Computed values

Q: What does r2SCAN give for KAsP2O8 in R-3?
A: The enthalpy of formation is -2.1 eV per atom.

Q: What does r2SCAN give for Y5Ir4Ag in No. 123?
A: The density of states at the Fermi level is 0.32 per eV per atom.

Task: estimate the HSE06 result for SrAgMgF6 in No. 102.
Answer: maximum absolute site-projected moment within Ag spheres 0.65 μB and maximum absolute site-projected moment within F spheres 0.10 μB

Q: What does r2SCAN+U give for Na6FeF8 in No. 71?
A: The conduction-band effective mass is 0.58 m0.